Computed values

A neutral lead interstitial (Pbᵢ) in ordered PbS₀.₇₅Se₀.₂₅ (space group Fmm2, no. 42) (32-atom cell) was studied in rev-vdW-DF2, where its calculated HOMO-LUMO energy gap ΔEHL equals 0.000 eV. A neutral interstitial oxygen atom (Oᵢ) in ordered InAs₀.₅Sb₀.₅ (space group Pmc2₁, no. 26) (32-atom cell) was studied in TM (remark: doubtful: the k-points may have missed a band edge, or a crossing of bands), where its calculated HOMO-LUMO energy gap ΔEHL equals 0.138 eV. Within SCAN+rVV10, a neutral P vacancy (3-fold site) in BaAgInP2 (space group C2/m) (30-atom cell) is found to have a calculated HOMO-LUMO energy gap ΔEHL of 0.000 eV. Substitutional gallium on the aluminum site (Ga_{Al}) in KNaAl₂Si₂ (space group P4mm, no. 99) (1 in 16) was studied in N12, where its calculated HOMO-LUMO energy gap ΔEHL equals 0.000 eV.